crystal, space group, system, functional, density of states within about 0.4 eV of the Fermi level [states/eV per atom]
intermetallic Au7In3, P-3c1, "Hg substitutional on Au (next to 7 Au and 3 In), 1 out of 42", DFT (r2SCAN), 0.241